Calculated properties

[r2SCAN] near-interfacial O vacancy in the Al2O3/In0.5Ga0.5As(001) heterostructure (As-terminated substrate), interface 1 (upper In0.5Ga0.5As(001), As-terminated, against Al2O3) + 5.2 Å into a-Al2O3 (remark: one site in one model; one charge is only metastable; the glass itself may hold the carrier; a lower structure may be missing; the same calculation in HSE06 missed its lab check): transition level above valence band of In0.5Ga0.5As (+2/+1) = 0.75 eV, transition level above valence band of In0.5Ga0.5As (+2/0) = 0.69 eV